Simulation summary

1. monoclinic hafnium dioxide (space group P2₁/c), Fe dopant on a Hf site (FeHf), charge -2, spin 2, about C1 symmetry, nucleus: O with 3 Hf at 2.09 to 2.15 Å, 2.45 Å from the atom with the most spin: HSE06 ¹⁷O A-tensor eigenvalue of smallest magnitude -3.42 MHz, intermediate-magnitude principal value of the ¹⁷O hyperfine tensor -3.75 MHz, ¹⁷O principal hyperfine coupling constant (largest in magnitude) -7.66 MHz, core correction A_1c to the ¹⁷O Fermi-contact hyperfine coupling 0.64 MHz
2. alpha-quartz silicon dioxide, Se dopant on an O site (SeO), charge +1, spin 1/2, about C1 symmetry, nucleus: O with 2 Si at 1.62 to 1.63 Å, 3.25 Å from the atom with the most spin: HSE06 ¹⁷O A-tensor eigenvalue of smallest magnitude -7.11 MHz, intermediate-magnitude principal value of the ¹⁷O hyperfine tensor -7.15 MHz, ¹⁷O principal hyperfine coupling constant (largest in magnitude) -15.4 MHz, core correction A_1c to the ¹⁷O Fermi-contact hyperfine coupling 1.94 MHz